First-principles data

crystal  system  theory  remark  ZPE(TS) − ZPE(IS), with IS the start of the reaction path [eV]
F-terminated Si(100)-(2×1), one F per dimer atom  etch step Cl(g) → Cl (on its neighbour Si), with none of the surface's bonds parted (the first reaction of Cl• near the Si-Si back bond of (*Si)2SiF2; once the site has reacted with 1 F2), 1.18 nm² cell  r2SCAN+rVV10  its electronic state is in doubt; the etchant has already bound at the start; the path was followed in a higher electronic state; the saddle may be that of another motion  -0.03